| crystal | symmetry | theory | remark | result |
|---|---|---|---|---|
| PoOBr2 | C2/m | r2SCAN+rVV10 | - | calculated bandgap 2.2 eV |
| Sc2Ni3Sn2 | P-4m2 | DFT-r2SCAN | - | atomic volume 17 Å³ per atom |
| NaCl-type zirconium monoarsenide(100) surface | - | r2SCAN+rVV10 | - | work function φ 3.8 eV |
| BaCaPt | I4/mmm | DFT-PBE | - | E_form -0.6 eV atom⁻¹ |
| SnS, doped with 10^20.3 cm⁻³ Na, grown at 700 °C with anion share 1 | - | HSE (33% exact exchange) | - | acceptor level E_A 0.00140 eV |
| aluminum-doped 4H-SiC with a doping concentration of 10^17.8 cm⁻³, annealed at 1200 °C after growth at 2000 °C, an anion share of 1 and a hydrogen pressure of 10^−1 bar | - | VASP (PBEsol with hybrid band edges) | hydrogen from H2 or its compound with the anion, whichever gives it the lower chemical potential; in holes, at the solubility limit | log10 of the maximum achievable doping in cm⁻³ 17.69 |
| HfSnO4 | Cmmm | DFT-HSE06 | - | calculated minimum direct energy gap 4.17 eV |
| Cu2SiTe3 | Cc | DFT-r2SCAN | - | atomic volume 26 Å³ per atom |